With HSE06, we obtain for AlNaP2S6 (Fdd2, No. 43) a theoretical largest gap near EF of 3.706 eV and a theoretical energy gap between occupied and unoccupied states of 3.706 eV.
With r²SCAN0, we obtain for N substituting for O in LuGaB2O6 (R-3) (16.7% N) a theoretical largest gap near EF of 4.170 eV, a theoretical energy gap between occupied and unoccupied states of 4.170 eV, a total spin moment per cell of 1 μB and a maximum local spin moment of 0.606 μB.
Calculations on Pb4SSe2Te (P-1, No. 2) with r2SCAN yield a theoretical largest gap near EF of 0.788 eV and a theoretical energy gap between occupied and unoccupied states of 0.788 eV.
With HSE06, we obtain for Mg substituting for Cd in chalcopyrite CdSnAs2 (I-42d) (1 in 8) a theoretical largest gap near EF of 0.353 eV and a theoretical energy gap between occupied and unoccupied states of 0.353 eV. As measured, undoped CdSnAs2 (chalcopyrite, I-42d) has a band gap of 0.26 eV (0 K).